First-principles data

At the HSE06 level, the P-H pair (P_N–H_i) in wurtzite gallium nitride (P63mc, No. 186) (ground-state structure at each charge state q) (remark: not checked against measurements) shows a relaxation volume (charge +1, Fermi level at the valence band top) of 20.6 Å³, a relaxation volume (charge +1, Fermi level at the conduction band bottom) of 26.7 Å³, a slope of the formation energy with tensile biaxial strain in the (001) plane (charge +1, Fermi level at the valence band top) of -376 meV/%, a slope of the formation energy with tensile strain under uniaxial stress along [100] (charge +1, Fermi level at the valence band top, minimum over orientations) of -131 meV/% and a slope of the formation energy with tensile strain under uniaxial stress along [100] (charge +1, Fermi level at the valence band top, maximum over orientations) of -126 meV/%.

At the r2SCAN (VASP) level, substitutional P on the Ge site at the (111) extrinsic stacking fault in germanium (Ge) (Fd-3m, No. 227) (net charge 0, dopant plus its carrier, as at high doping levels) shows a relaxation volume (far from the fault) of 2.0 Å³.

At the DD-r2SCAN level, Ru at the Zr position (RuZr) in m-zirconia (ground-state structure at each charge state q) (remark: not checked against measurements) shows a relaxation volume (charge 0) of -1.9 Å³.

According to r²SCAN, a vacancy of Hf next to a vacancy of O in monoclinic HfO2 (P21/c) (in its lowest form at each charge) (remark: not checked against measurements) has a relaxation volume (charge -2, Fermi level at the valence band top) of 5.0 Å³, a relaxation volume (charge -2, Fermi level at the conduction band bottom) of 3.3 Å³, a slope of the formation energy with tensile biaxial strain in the (001) plane (charge -2, Fermi level at the valence band top) of -114 meV/% and a slope of the formation energy with tensile strain under uniaxial stress along [100] (charge -2, Fermi level at the valence band top) of -99 meV/%.

According to RPBE, a substitutional Re atom (ReAl) in aluminum (Al) (Fm-3m, No. 225) (remark: the same calculation in PBEsol missed its lab check) has a relaxation volume of -9.3 Å³, a slope of the formation energy with tensile biaxial strain in the (111) plane of 47 meV/% and a slope of the formation energy with tensile strain under uniaxial stress along [100] of 13 meV/%.

According to HSE06, P at the O position (PO) in alpha-alumina (R-3c, No. 167) (ground-state structure at each charge state q) (remark: not checked against measurements) has a relaxation volume (charge -1, Fermi level at the valence band top) of 19.4 Å³, a relaxation volume (charge -1, Fermi level at the conduction band bottom) of 11.2 Å³, a slope of the formation energy with tensile biaxial strain in the (001) plane (charge -1, Fermi level at the valence band top) of -595 meV/%, a slope of the formation energy with tensile strain under uniaxial stress along [100] (charge -1, Fermi level at the valence band top, minimum over orientations) of -218 meV/% and a slope of the formation energy with tensile strain under uniaxial stress along [100] (charge -1, Fermi level at the valence band top, maximum over orientations) of -189 meV/%.

According to HSE06, the Br interstitial (Br_i) in zincblende Si0.5Ge0.5 (ordered phase of the alloy, lowest-energy point on the hopping path) (remark: a rival form or path lies close; not checked against measurements) has a relaxation volume (charge +1, Fermi level at the valence band top) of 27.6 Å³ and a relaxation volume (charge +1, Fermi level at the conduction band bottom) of 24.8 Å³.

At the DD-r2SCAN level, the N-H pair (N_P–H_i) in zincblende gallium phosphide (ground-state structure at each charge state q) (remark: not checked against measurements) shows a relaxation volume (charge 0) of -6.6 Å³, a slope of the formation energy with tensile biaxial strain in the (001) plane (charge 0) of 43 meV/%, a slope of the formation energy with tensile strain under uniaxial stress along [110] (charge 0, minimum over orientations) of -29 meV/% and a slope of the formation energy with tensile strain under uniaxial stress along [110] (charge 0, maximum over orientations) of 71 meV/%.

At the RPBE level, B on C's site in rock-salt TiC (Fm-3m) (remark: not checked against measurements) shows a relaxation volume of 2.4 Å³, a slope of the formation energy with tensile biaxial strain in the (001) plane of -55 meV/% and a slope of the formation energy with tensile strain under uniaxial stress along [100] of -22 meV/%.

According to PBEsol, the O-vacancy pair (OC–VC) in zincblende silicon carbide (ground-state configuration along the migration path) (remark: a rival form or path lies close; not checked against measurements) has a relaxation volume (charge +2, Fermi level at the valence band top) of -1.8 Å³ and a relaxation volume (charge +2, Fermi level at the conduction band bottom) of -3.1 Å³.

At the PBEsol level, Nb at the Ni position (NbNi) in MnP-type nickel monosilicide (Pnma, No. 62) (remark: not checked against measurements) shows a relaxation volume of 11.6 Å³, a slope of the formation energy with tensile biaxial strain in the (001) plane of -98 meV/% and a slope of the formation energy with tensile strain under uniaxial stress along [100] of -63 meV/%.

According to DD-r2SCAN, the C-H pair (C_O–H_i) in beta-gallium oxide (ground-state structure at each charge state q) (remark: not checked against measurements) has a relaxation volume (charge +1, Fermi level at the valence band top) of 8.4 Å³, a relaxation volume (charge +1, Fermi level at the conduction band bottom) of 15.6 Å³, a slope of the formation energy with tensile biaxial strain in the (001) plane (charge +1, Fermi level at the valence band top) of -285 meV/% and a slope of the formation energy with tensile strain under uniaxial stress along [100] (charge +1, Fermi level at the valence band top) of -123 meV/%.

At the r2SCAN (VASP) level, Ru on Sc's site at the antiphase boundary on (111) in Al3Sc (Pm-3m) (with a shift of 1/2[1-10]) shows a relaxation volume (far from the fault) of -8.1 Å³.

According to r²SCAN, N on Si's site in NiSi2 (Fm-3m) (remark: not checked against measurements) has a relaxation volume of -7.4 Å³, a slope of the formation energy with tensile biaxial strain in the (001) plane of 46 meV/% and a slope of the formation energy with tensile strain under uniaxial stress along [100] of 13 meV/%.

At the r²SCAN level, P at the Al position (PAl) in nickel monoaluminide (NiAl) (Pm-3m, No. 221) shows a relaxation volume (216-site supercell) of -1.8 Å³, a distance from the defect atom to the nearest Ni atom of 2.35 Å and a Bader charge of the P defect atom of -0.55 e.

According to r²SCAN, Pt at the Si position (PtSi) in titanium disilicide (TiSi2) (Cmcm, No. 63) (Si (4c), 1NN: Si, 2.51 Å) has a relaxation volume (216-site supercell) of 2.8 Å³, a distance from the defect atom to the nearest Si atom of 2.47 Å, a displacement of the Pt defect atom from the center of its site of 0.06 Å and a Bader charge of the Pt defect atom of -1.51 e.